DFT results

| Crystal | Symmetry | System | Functional | Remark | Formation energy [eV] |
|---|---|---|---|---|---|
| Ti2IrCo2PtAl2 | #115 | neutral Ir vacancy, 32-atom cell, from the pure elements | DFT-r2SCAN | doubtful | 3.29 |
| La6CoZn2 | #189 | neutral La vacancy (14-fold site), 27-atom cell, from the pure elements | DFT-PBEsol | - | 1.82 |
| ZrNiSi | Pnma | neutral Zr-on-Ni antisite, 24-atom cell, from the pure elements | r2SCAN+rVV10 | - | 2.66 |
| Ba2Rh | P-3m1 | neutral H interstitial, 27-atom cell, Ba-rich | SCAN+rVV10 | doubtful: it includes the strain energy of another functional's geometry | -0.91 |
| Ti3TaGe2Si6 | C222 | neutral Ge vacancy, 24-atom cell, from the pure elements | DFT-PBEsol | - | 2.40 |
| CrWN2 | Cm | neutral N interstitial, 32-atom cell, from the pure elements | DFT-HSE06 | doubtful: it includes the strain energy of another functional's geometry | 4.47 |
| Ca2Pd4InSn | #164 | neutral Sn vacancy, 32-atom cell, from the pure elements | DFT-r2SCAN | doubtful | 2.66 |
| Hf3TiVN5 | #160 | neutral vanadium vacancy, 40-atom cell, from the pure elements | DFT-PBEsol | - | 1.69 |
| ScBiSe | #129 | neutral interstitial O, 24-atom cell, from the pure elements | DFT-r2SCAN | - | -3.91 |
| Ru3CoNi2Al6 | #38 | neutral Al vacancy (next to 6 Al, 2 Co, 4 Ni and 2 Ru), 24-atom cell, from the pure elements | DFT-PBEsol | - | 3.73 |
| HfTiGe | #139 | neutral interstitial B, 30-atom cell, from the pure elements | DFT-r2SCAN | - | -0.39 |
| MgZn5SSe5 | #8 | neutral Se vacancy (site 5 of 5), 36-atom cell, from the pure elements | DFT-HSE06 | - | 3.96 |
| Y3Pt12Ga | P4/mmm | neutral Pt vacancy (site 4 of 5), 32-atom cell, from the pure elements | DFT-PBEsol | - | 1.57 |
| Ta5VC3 | P3m1 | neutral V vacancy, 36-atom cell, from the pure elements | PET-MAD-S 1.6 (machine-learned potential) | - | 4.67 |
| Ba4BiSe2 | #141 | neutral Bi vacancy, 28-atom cell, from the pure elements | DFT-HSE06 | doubtful: it includes the strain energy of another functional's geometry | 3.64 |
| LaCuCdAs2 | #156 | neutral As vacancy (4-fold site), 45-atom cell, from the pure elements | DFT-PBEsol | doubtful | 2.13 |
| Bi2Sb2Se3Te3 | C2/m | neutral Te vacancy (6-fold site), 30-atom cell, from the pure elements | HSE06+D3(BJ) | doubtful: it includes the strain energy of another functional's geometry | 2.63 |
| Cu2HgI4 | P-42m | neutral Hg-on-I antisite, 28-atom cell, from the pure elements | DFT-r2SCAN | - | 1.66 |
| MoCr4Ir | F-43m | neutral Mo-on-Ir antisite, 24-atom cell, from the pure elements | PET-OMat-S (machine-learned potential) | - | 0.39 |
| Ca5MgZn2 | #69 | neutral Zn antisite on the Mg site, 32-atom cell, from the pure elements | PET-MAD-S 1.6 (machine-learned potential) | - | -0.32 |
| RbAuS2O8 | P-1 | neutral Cu interstitial, 36-atom cell, from the pure elements | DFT-HSE06 | - | -0.11 |
| CdZn7O8 | Pmm2 | neutral O vacancy (site 2 of 5), 32-atom cell, from the pure elements | TM | doubtful: it includes the strain energy of another functional's geometry | 3.59 |
| Au3Ag7Al | #143 | neutral Ag vacancy (next to 9 Ag and 3 Au), 33-atom cell, from the pure elements | DFT-PBEsol | - | 0.78 |
| BaCaGa2Si2 | #194 | neutral Ga vacancy, 36-atom cell, from the pure elements | DFT-HSE06 | doubtful: it includes the strain energy of another functional's geometry | 1.44 |